First-principles data

With rev-vdW-DF2, we obtain for Al/Ir-terminated IrAl(110) with adsorbed AlH(CH₃)₂ (remark: a bond is so stretched that an adsorbate may be little more than its pieces) a nearest surface Ir distance from adsorbate Al of 2.57 angstrom, a minimum Al(ads)-Al(surf) bond distance of 3.01 angstrom, a nearest surface Ir distance from adsorbate H of 1.64 angstrom and a longest Al-C bond length in the adsorbate of 1.99 angstrom.